Relaxed structures from a DFT study of CH2CCH2 adsorbed on Si-terminated NiSi2(111) precovered with 15.6 Ni per nm²

They can include metastable forms and reference structures, such as a clean host or a free molecule. Learned potentials proposed many of the starting structures, and made any amorphous part.

A slab (C3H4Ni54Si72), relaxed in rev-vdW-DF2 with the first 54 atoms held:
133
Lattice="11.5344 0 0 -5.7672 9.9891 0 0 0 30" pbc="T T F"
Si 0 2.22 6
Si 3.845 2.22 6
Si 7.69 2.22 6
Si -1.922 5.55 6
Si 1.922 5.55 6
Si 5.767 5.55 6
Si -3.845 8.879 6
Si 0 8.879 6
Si 3.845 8.879 6
Ni 1.922 1.11 6.785
Ni 5.767 1.11 6.785
Ni 9.612 1.11 6.785
Ni 0 4.44 6.785
Ni 3.845 4.44 6.785
Ni 7.69 4.44 6.785
Ni -1.922 7.769 6.785
Ni 1.922 7.769 6.785
Ni 5.767 7.769 6.785
Si 0 0 7.57
Si 3.845 0 7.57
Si 7.69 0 7.57
Si -1.922 3.33 7.57
Si 1.922 3.33 7.57
Si 5.767 3.33 7.57
Si -3.845 6.659 7.57
Si 0 6.659 7.57
Si 3.845 6.659 7.57
Si 1.922 1.11 9.139
Si 5.767 1.11 9.139
Si 9.612 1.11 9.139
Si 0 4.44 9.139
Si 3.845 4.44 9.139
Si 7.69 4.44 9.139
Si -1.922 7.769 9.139
Si 1.922 7.769 9.139
Si 5.767 7.769 9.139
Ni 0 0 9.924
Ni 3.845 0 9.924
Ni 7.69 0 9.924
Ni -1.922 3.33 9.924
Ni 1.922 3.33 9.924
Ni 5.767 3.33 9.924
Ni -3.845 6.659 9.924
Ni 0 6.659 9.924
Ni 3.845 6.659 9.924
Si 0 2.22 10.709
Si 3.845 2.22 10.709
Si 7.69 2.22 10.709
Si -1.922 5.55 10.709
Si 1.922 5.55 10.709
Si 5.767 5.55 10.709
Si -3.845 8.879 10.709
Si 0 8.879 10.709
Si 3.845 8.879 10.709
Si -1.912 3.319 12.285
Si 1.931 3.322 12.3
Si 5.776 3.321 12.284
Si 0.012 6.65 12.286
Si -3.831 6.653 12.29
Si 3.854 6.651 12.284
Si -5.758 9.982 12.285
Si -1.912 9.984 12.286
Si 1.93 9.98 12.285
Ni 0.001 2.206 13.047
Ni 3.862 2.209 13.048
Ni 7.696 2.212 13.036
Ni -1.903 5.534 13.041
Ni 5.773 5.539 13.038
Ni 1.933 5.551 13.05
Ni -3.835 8.882 13.039
Ni 0.006 8.869 13.036
Ni 3.855 8.869 13.035
Si 1.93 1.117 13.937
Si 5.782 1.094 13.948
Si 9.612 1.098 13.94
Si 0.022 4.422 13.938
Si 3.846 4.427 13.933
Si 7.7 4.441 13.914
Si -1.923 7.755 13.919
Si 1.927 7.771 13.949
Si 5.786 7.758 13.914
Si -0.017 2.196 15.417
Si 3.876 2.199 15.408
Si 7.699 2.248 15.367
Si -1.874 5.519 15.395
Si 5.746 5.525 15.389
Si 1.932 5.568 15.41
Si -0.031 8.848 15.374
Si -3.835 8.914 15.394
Si 3.887 8.856 15.365
Ni 1.931 1.144 16.183
Ni 5.819 1.084 16.207
Ni 9.588 1.08 16.196
Ni 0.051 4.402 16.185
Ni 3.828 4.412 16.178
Ni 7.706 4.475 16.151
Ni -1.955 7.73 16.157
Ni 5.821 7.741 16.151
Ni 1.944 7.802 16.209
Ni 3.901 2.184 17.634
Ni 7.705 2.265 17.572
Ni -1.876 5.529 17.617
Ni 5.763 5.532 17.61
Ni 1.931 5.598 17.637
Ni -0.025 8.849 17.583
Ni 3.908 8.847 17.568
Ni -3.827 8.908 17.614
Ni -0.058 2.171 17.654
Si 1.938 9.983 17.724
Si 1.927 3.317 18.05
Si -3.815 6.66 18.063
Si 3.872 0.002 18.235
Si 5.771 3.314 18.217
Si 3.848 6.649 18.216
Si 0.028 6.661 18.243
Si 0.003 0.002 18.262
Si -1.906 3.304 18.257
Ni 1.938 1.127 18.734
Ni 0.034 4.424 18.734
Ni 3.835 4.421 18.724
Ni 7.704 4.451 18.692
Ni -1.909 7.764 18.719
Ni 5.8 7.753 18.691
Ni 5.895 1.06 18.819
Ni 1.959 7.884 18.829
Ni 9.479 1.011 18.851
C 8.204 0.243 20.113
C 7.046 1.013 20.496
C 2.55 8.863 20.525
H 7.221 2.082 20.648
H 3.565 8.473 20.638
H 6.399 0.559 21.268
H 1.855 8.53 21.315

A slab (C3H4Ni54Si72), relaxed in rev-vdW-DF2 with the first 54 atoms held:
133
Lattice="11.5344 0 0 -5.7672 9.9891 0 0 0 30" pbc="T T F"
Si 0 2.22 6
Si 3.845 2.22 6
Si 7.69 2.22 6
Si -1.922 5.55 6
Si 1.922 5.55 6
Si 5.767 5.55 6
Si -3.845 8.879 6
Si 0 8.879 6
Si 3.845 8.879 6
Ni 1.922 1.11 6.785
Ni 5.767 1.11 6.785
Ni 9.612 1.11 6.785
Ni 0 4.44 6.785
Ni 3.845 4.44 6.785
Ni 7.69 4.44 6.785
Ni -1.922 7.769 6.785
Ni 1.922 7.769 6.785
Ni 5.767 7.769 6.785
Si 0 0 7.57
Si 3.845 0 7.57
Si 7.69 0 7.57
Si -1.922 3.33 7.57
Si 1.922 3.33 7.57
Si 5.767 3.33 7.57
Si -3.845 6.659 7.57
Si 0 6.659 7.57
Si 3.845 6.659 7.57
Si 1.922 1.11 9.139
Si 5.767 1.11 9.139
Si 9.612 1.11 9.139
Si 0 4.44 9.139
Si 3.845 4.44 9.139
Si 7.69 4.44 9.139
Si -1.922 7.769 9.139
Si 1.922 7.769 9.139
Si 5.767 7.769 9.139
Ni 0 0 9.924
Ni 3.845 0 9.924
Ni 7.69 0 9.924
Ni -1.922 3.33 9.924
Ni 1.922 3.33 9.924
Ni 5.767 3.33 9.924
Ni -3.845 6.659 9.924
Ni 0 6.659 9.924
Ni 3.845 6.659 9.924
Si 0 2.22 10.709
Si 3.845 2.22 10.709
Si 7.69 2.22 10.709
Si -1.922 5.55 10.709
Si 1.922 5.55 10.709
Si 5.767 5.55 10.709
Si -3.845 8.879 10.709
Si 0 8.879 10.709
Si 3.845 8.879 10.709
Si -1.914 3.32 12.285
Si 1.932 3.323 12.285
Si 5.777 3.325 12.286
Si 0.011 6.649 12.285
Si -3.836 6.65 12.284
Si 3.854 6.651 12.3
Si -5.759 9.98 12.284
Si -1.909 9.983 12.29
Si 1.934 9.979 12.286
Ni 0.01 2.209 13.036
Ni 3.855 2.223 13.04
Ni 7.696 2.21 13.036
Ni -1.915 5.541 13.035
Ni 1.924 5.535 13.047
Ni 5.785 5.538 13.048
Ni -3.839 8.869 13.038
Ni 0.019 8.864 13.04
Ni 3.856 8.88 13.05
Si 1.941 1.099 13.915
Si 5.766 1.097 13.918
Si 9.617 1.112 13.949
Si 0 4.426 13.94
Si 3.853 4.447 13.938
Si 7.704 4.424 13.949
Si -1.912 7.77 13.912
Si 1.945 7.751 13.937
Si 5.768 7.756 13.933
Si 0.043 2.195 15.367
Si 7.658 2.19 15.374
Si 3.855 2.256 15.396
Si 1.905 5.525 15.417
Si 5.8 5.528 15.409
Si -1.912 5.577 15.365
Si 0.048 8.849 15.394
Si -3.866 8.855 15.389
Si 3.855 8.897 15.409
Ni -1.906 7.805 16.149
Ni 1.978 1.081 16.152
Ni 5.733 1.072 16.157
Ni 9.633 1.142 16.208
Ni -0.024 4.407 16.196
Ni 7.743 4.414 16.208
Ni 3.854 4.475 16.184
Ni 1.973 7.731 16.184
Ni 5.75 7.741 16.178
Ni 0.061 2.189 17.572
Ni 7.663 2.192 17.583
Ni 3.862 2.252 17.616
Ni 5.824 5.513 17.636
Ni -1.907 5.598 17.567
Ni -3.85 8.863 17.61
Ni 0.045 8.861 17.615
Ni 3.855 8.927 17.636
Si -1.907 3.325 17.724
Ni 1.865 5.501 17.654
Si 3.85 6.647 18.049
Si 3.873 0.004 18.061
Si 7.717 0.001 18.235
Si 5.796 3.333 18.244
Si 7.694 6.644 18.215
Si 5.77 9.979 18.218
Si 1.922 3.334 18.268
Si 0.016 6.637 18.252
Ni 1.954 1.096 18.693
Ni 5.78 1.105 18.719
Ni 3.86 4.458 18.735
Ni -1.908 7.784 18.69
Ni 1.956 7.754 18.732
Ni 5.758 7.75 18.724
Ni 9.644 1.223 18.822
Ni 7.82 4.394 18.826
Ni -0.139 4.351 18.851
C -1.434 3.617 20.114
C 10.189 2.234 20.505
C 8.966 4.401 20.517
H -0.332 1.845 20.645
H -2.393 5.473 20.64
H 9.478 1.903 21.282
H 8.325 3.964 21.302

A slab (C3H4Ni54Si72), relaxed in rev-vdW-DF2 with the first 54 atoms held:
133
Lattice="11.5344 0 0 -5.7672 9.9891 0 0 0 30" pbc="T T F"
Si 0 2.22 6
Si 3.845 2.22 6
Si 7.69 2.22 6
Si -1.922 5.55 6
Si 1.922 5.55 6
Si 5.767 5.55 6
Si -3.845 8.879 6
Si 0 8.879 6
Si 3.845 8.879 6
Ni 1.922 1.11 6.785
Ni 5.767 1.11 6.785
Ni 9.612 1.11 6.785
Ni 0 4.44 6.785
Ni 3.845 4.44 6.785
Ni 7.69 4.44 6.785
Ni -1.922 7.769 6.785
Ni 1.922 7.769 6.785
Ni 5.767 7.769 6.785
Si 0 0 7.57
Si 3.845 0 7.57
Si 7.69 0 7.57
Si -1.922 3.33 7.57
Si 1.922 3.33 7.57
Si 5.767 3.33 7.57
Si -3.845 6.659 7.57
Si 0 6.659 7.57
Si 3.845 6.659 7.57
Si 1.922 1.11 9.139
Si 5.767 1.11 9.139
Si 9.612 1.11 9.139
Si 0 4.44 9.139
Si 3.845 4.44 9.139
Si 7.69 4.44 9.139
Si -1.922 7.769 9.139
Si 1.922 7.769 9.139
Si 5.767 7.769 9.139
Ni 0 0 9.924
Ni 3.845 0 9.924
Ni 7.69 0 9.924
Ni -1.922 3.33 9.924
Ni 1.922 3.33 9.924
Ni 5.767 3.33 9.924
Ni -3.845 6.659 9.924
Ni 0 6.659 9.924
Ni 3.845 6.659 9.924
Si 0 2.22 10.709
Si 3.845 2.22 10.709
Si 7.69 2.22 10.709
Si -1.922 5.55 10.709
Si 1.922 5.55 10.709
Si 5.767 5.55 10.709
Si -3.845 8.879 10.709
Si 0 8.879 10.709
Si 3.845 8.879 10.709
Si -1.912 3.325 12.286
Si 1.934 3.323 12.28
Si 5.776 3.322 12.294
Si -3.832 6.654 12.289
Si 0.013 6.655 12.287
Si 3.855 6.652 12.294
Si -5.754 9.982 12.286
Si -1.908 9.982 12.286
Si 1.933 9.981 12.285
Ni 0.014 2.215 13.034
Ni 3.848 2.212 13.042
Ni 7.702 2.208 13.038
Ni -1.91 5.545 13.04
Ni 1.93 5.537 13.042
Ni 5.781 5.544 13.048
Ni -3.831 8.874 13.04
Ni 0.016 8.876 13.043
Ni 3.855 8.876 13.04
Si 1.935 1.098 13.944
Si 5.77 1.106 13.928
Si 9.623 1.105 13.934
Si 0.007 4.438 13.94
Si 3.854 4.431 13.932
Si 7.704 4.426 13.924
Si -1.902 7.769 13.926
Si 1.932 7.758 13.927
Si 5.776 7.77 13.926
Si 0.015 2.215 15.353
Si 3.844 2.212 15.397
Si 7.694 2.188 15.389
Si 1.929 5.535 15.396
Si 5.788 5.547 15.399
Si -1.921 5.567 15.388
Si -3.815 8.853 15.389
Si 0.036 8.888 15.408
Si 3.833 8.88 15.39
Ni 1.92 1.08 16.203
Ni 5.767 1.108 16.17
Ni 9.648 1.115 16.189
Ni -0.012 4.427 16.199
Ni 3.857 4.428 16.172
Ni 7.72 4.405 16.163
Ni 1.935 7.746 16.169
Ni -1.872 7.78 16.169
Ni 5.771 7.784 16.165
Ni 0.049 2.236 17.559
Ni 3.849 2.183 17.62
Ni 7.697 2.161 17.612
Ni -1.912 5.565 17.61
Ni 1.907 5.552 17.618
Ni 5.792 5.55 17.614
Ni -3.811 8.861 17.611
Ni 0.037 8.89 17.638
Ni 3.809 8.895 17.612
Si 9.591 3.325 17.869
Si 5.767 9.951 17.869
Si 1.985 3.35 18.043
Si 5.776 3.314 18.136
Si 3.849 6.654 18.148
Si 0.011 6.654 18.187
Si -1.911 9.982 18.204
Si 7.736 0.013 18.318
Si -3.838 6.649 18.263
Ni 3.865 4.438 18.718
Ni 7.709 4.406 18.695
Ni -1.908 7.763 18.729
Ni 1.938 7.759 18.749
Ni 5.76 7.784 18.695
Ni 1.87 1.126 18.794
Ni 5.778 1.111 18.752
Ni 9.783 1.192 18.847
Ni 0.001 4.37 18.792
C -0.414 1.959 20.05
C 0.731 1.193 20.474
C -0.495 3.338 20.465
H 0.57 0.119 20.627
H -1.504 3.738 20.625
H 0.217 3.65 21.249
H 1.354 1.649 21.262

A slab (C3H4Ni54Si72), relaxed in rev-vdW-DF2 with the first 54 atoms held:
133
Lattice="11.5344 0 0 -5.7672 9.9891 0 0 0 30" pbc="T T F"
Si 0 2.22 6
Si 3.845 2.22 6
Si 7.69 2.22 6
Si -1.922 5.55 6
Si 1.922 5.55 6
Si 5.767 5.55 6
Si -3.845 8.879 6
Si 0 8.879 6
Si 3.845 8.879 6
Ni 1.922 1.11 6.785
Ni 5.767 1.11 6.785
Ni 9.612 1.11 6.785
Ni 0 4.44 6.785
Ni 3.845 4.44 6.785
Ni 7.69 4.44 6.785
Ni -1.922 7.769 6.785
Ni 1.922 7.769 6.785
Ni 5.767 7.769 6.785
Si 0 0 7.57
Si 3.845 0 7.57
Si 7.69 0 7.57
Si -1.922 3.33 7.57
Si 1.922 3.33 7.57
Si 5.767 3.33 7.57
Si -3.845 6.659 7.57
Si 0 6.659 7.57
Si 3.845 6.659 7.57
Si 1.922 1.11 9.139
Si 5.767 1.11 9.139
Si 9.612 1.11 9.139
Si 0 4.44 9.139
Si 3.845 4.44 9.139
Si 7.69 4.44 9.139
Si -1.922 7.769 9.139
Si 1.922 7.769 9.139
Si 5.767 7.769 9.139
Ni 0 0 9.924
Ni 3.845 0 9.924
Ni 7.69 0 9.924
Ni -1.922 3.33 9.924
Ni 1.922 3.33 9.924
Ni 5.767 3.33 9.924
Ni -3.845 6.659 9.924
Ni 0 6.659 9.924
Ni 3.845 6.659 9.924
Si 0 2.22 10.709
Si 3.845 2.22 10.709
Si 7.69 2.22 10.709
Si -1.922 5.55 10.709
Si 1.922 5.55 10.709
Si 5.767 5.55 10.709
Si -3.845 8.879 10.709
Si 0 8.879 10.709
Si 3.845 8.879 10.709
Si -1.909 3.323 12.285
Si 1.937 3.321 12.284
Si 5.78 3.325 12.286
Si 0.012 6.65 12.285
Si 3.858 6.65 12.284
Si -3.833 6.652 12.299
Si -5.753 9.982 12.284
Si -1.912 9.98 12.286
Si 1.932 9.983 12.291
Ni 0.013 2.211 13.036
Ni 3.861 2.21 13.036
Ni 7.703 2.223 13.041
Ni -1.902 5.537 13.046
Ni 1.936 5.542 13.036
Ni 5.771 5.538 13.049
Ni -3.834 8.881 13.049
Ni 0.003 8.865 13.041
Ni 3.863 8.868 13.038
Si 1.938 1.112 13.949
Si 5.788 1.097 13.919
Si 9.615 1.099 13.913
Si 0.02 4.428 13.94
Si 3.85 4.424 13.949
Si 7.703 4.449 13.938
Si -1.924 7.753 13.938
Si 1.932 7.771 13.913
Si 5.788 7.757 13.934
Si -0.021 2.195 15.366
Si 3.898 2.189 15.376
Si 7.701 2.256 15.396
Si -1.882 5.526 15.417
Si 5.756 5.527 15.41
Si 1.933 5.579 15.366
Si -0.027 8.85 15.396
Si -3.832 8.899 15.409
Si 3.889 8.853 15.387
Ni 1.932 1.142 16.209
Ni 5.831 1.072 16.158
Ni 9.586 1.08 16.15
Ni 0.053 4.409 16.196
Ni 3.821 4.415 16.209
Ni 7.711 4.475 16.185
Ni -1.944 7.732 16.185
Ni 5.816 7.74 16.177
Ni 1.935 7.806 16.15
Ni -0.039 2.187 17.569
Ni 3.893 2.191 17.585
Ni 7.696 2.252 17.617
Ni 5.733 5.51 17.638
Ni 1.931 5.599 17.57
Ni -3.829 8.928 17.638
Ni -0.026 8.856 17.617
Ni 3.872 8.863 17.609
Si 1.929 3.326 17.721
Ni -1.843 5.503 17.655
Si -3.825 6.647 18.049
Si 7.684 0.002 18.056
Si 3.842 0.001 18.243
Si 5.764 3.33 18.246
Si 3.865 6.645 18.213
Si -5.745 9.978 18.213
Si -1.896 3.334 18.263
Si 0.008 6.633 18.265
Ni 5.778 1.102 18.722
Ni 9.603 1.095 18.692
Ni 7.697 4.457 18.738
Ni -1.935 7.753 18.738
Ni 1.93 7.784 18.692
Ni 5.799 7.751 18.721
Ni 1.909 1.224 18.823
Ni 0.16 4.346 18.85
Ni 3.739 4.393 18.823
C 1.446 3.598 20.112
C 1.345 2.22 20.511
C 2.594 4.369 20.51
H 0.33 1.832 20.64
H 2.425 5.442 20.644
H 2.048 1.884 21.293
H 3.236 3.92 21.288

A slab (C3H4Ni54Si72), relaxed in rev-vdW-DF2 with the first 54 atoms held:
133
Lattice="11.5344 0 0 -5.7672 9.9891 0 0 0 30" pbc="T T F"
Si 0 2.22 6
Si 3.845 2.22 6
Si 7.69 2.22 6
Si -1.922 5.55 6
Si 1.922 5.55 6
Si 5.767 5.55 6
Si -3.845 8.879 6
Si 0 8.879 6
Si 3.845 8.879 6
Ni 1.922 1.11 6.785
Ni 5.767 1.11 6.785
Ni 9.612 1.11 6.785
Ni 0 4.44 6.785
Ni 3.845 4.44 6.785
Ni 7.69 4.44 6.785
Ni -1.922 7.769 6.785
Ni 1.922 7.769 6.785
Ni 5.767 7.769 6.785
Si 0 0 7.57
Si 3.845 0 7.57
Si 7.69 0 7.57
Si -1.922 3.33 7.57
Si 1.922 3.33 7.57
Si 5.767 3.33 7.57
Si -3.845 6.659 7.57
Si 0 6.659 7.57
Si 3.845 6.659 7.57
Si 1.922 1.11 9.139
Si 5.767 1.11 9.139
Si 9.612 1.11 9.139
Si 0 4.44 9.139
Si 3.845 4.44 9.139
Si 7.69 4.44 9.139
Si -1.922 7.769 9.139
Si 1.922 7.769 9.139
Si 5.767 7.769 9.139
Ni 0 0 9.924
Ni 3.845 0 9.924
Ni 7.69 0 9.924
Ni -1.922 3.33 9.924
Ni 1.922 3.33 9.924
Ni 5.767 3.33 9.924
Ni -3.845 6.659 9.924
Ni 0 6.659 9.924
Ni 3.845 6.659 9.924
Si 0 2.22 10.709
Si 3.845 2.22 10.709
Si 7.69 2.22 10.709
Si -1.922 5.55 10.709
Si 1.922 5.55 10.709
Si 5.767 5.55 10.709
Si -3.845 8.879 10.709
Si 0 8.879 10.709
Si 3.845 8.879 10.709
Si -1.91 3.323 12.283
Si 1.93 3.321 12.282
Si 5.788 3.319 12.291
Si -3.833 6.653 12.29
Si 0.01 6.654 12.283
Si 3.856 6.656 12.281
Si -5.763 9.985 12.298
Si -1.911 9.977 12.283
Si 1.938 9.983 12.286
Ni 3.852 2.201 13.029
Ni 7.718 2.209 13.045
Ni -1.911 5.536 13.042
Ni 1.934 5.544 13.031
Ni 5.778 5.55 13.036
Ni -3.83 8.873 13.041
Ni 0.014 8.878 13.038
Ni 0.005 2.228 13.052
Ni 3.846 8.863 13.054
Si 1.913 1.108 13.924
Si 5.792 1.119 13.913
Si 9.637 1.085 13.95
Si 3.866 4.418 13.894
Si 7.69 4.426 13.923
Si -1.903 7.755 13.914
Si 5.774 7.775 13.935
Si 0.011 4.442 13.963
Si 1.923 7.768 13.957
Si 1.983 5.54 15.337
Si -0.013 2.246 15.419
Si 3.836 2.174 15.37
Si 7.767 2.196 15.414
Si -1.939 5.499 15.384
Si 5.766 5.579 15.387
Si 3.826 8.836 15.435
Si -3.817 8.875 15.392
Si 0.002 8.933 15.376
Ni 3.901 4.381 16.128
Ni -1.878 7.731 16.146
Ni 9.678 1.044 16.201
Ni 1.887 1.11 16.167
Ni 5.81 1.167 16.154
Ni 7.653 4.408 16.163
Ni 0.054 4.479 16.235
Ni 1.87 7.754 16.225
Ni 5.787 7.797 16.18
Ni 2.036 5.541 17.51
Ni 3.848 2.161 17.583
Ni 7.772 2.194 17.645
Ni -1.937 5.476 17.596
Ni 5.772 5.567 17.605
Si -0.005 6.656 17.619
Ni -3.813 8.883 17.61
Ni 0.02 8.929 17.589
Ni -0.029 2.301 17.66
Ni 3.77 8.804 17.685
Si 1.924 3.326 18.025
Si 5.811 3.305 18.009
Si 5.754 9.988 18.066
Si -3.835 6.651 18.165
Si 1.928 9.935 18.327
Si -1.913 9.974 18.322
Si -1.866 3.36 18.436
Si 3.866 6.636 18.351
Ni -1.884 7.723 18.647
Ni 1.904 1.118 18.707
Ni 5.788 1.124 18.714
Ni 3.888 4.379 18.654
Ni 7.687 4.43 18.731
Ni 5.788 7.785 18.727
Ni 9.64 1.086 18.755
Ni 0.122 4.689 18.921
Ni 1.773 7.556 18.923
C 0.908 6.138 20.146
H -0.294 7.969 20.334
H 2.199 4.396 20.449
C 0.592 7.397 20.636
C 1.238 4.883 20.651
H 0.734 4.557 21.569
H 1.043 7.707 21.586
